First-principles data

(101) surface of α-cristobalite SiO2 with 4.9 Q³ silanols/nm², band of the O-H stretch of hydrogen-bonded OH bonded to Si (2 modes per cell) at the reacting site before the step Hf-O-H* + InMe3 → Hf-O-InMe2* + CH4 (earlier: HfCl4 binds at O-H and loses Cl as HCl, then H2O replaces the grafted group's Cl with OH, releasing HCl (three times)), cell area 1.6 nm² by PBEsol (remark: not checked against measurements) → infrared intensity (per cell, field normal to the surface) 530 km/mol
β-Si3N4(0001) surface terminated with 6.0 NH2 and 6.0 NH per nm², band of the C-C stretch of CH bonded to two C and Ru (the lower in wavenumber of 2 such; one mode per cell) at the reacting site after the step N-H* + RuCp2 → N-Ru(C5H5)* + CpH, cell area 1.5 nm² by r2SCAN+rVV10 (remark: not checked against measurements; the product may have lower forms) → infrared intensity (per cell, field normal to the surface) 9.6 km/mol
clean Si(001)-(2×1) surface, band of the symmetric Ge-H stretch of GeH2 bonded to Ge (one mode per cell) at the reacting site after the step Ge2H6(g) → Ge2H5* + H* (at neighbouring atoms of two dimers in one row (bare Si and bare Ge)), cell area 2.4 nm² by r2SCAN+rVV10 (remark: not checked against measurements; the product may have lower forms) → infrared intensity (per cell, field normal to the surface) 22 km/mol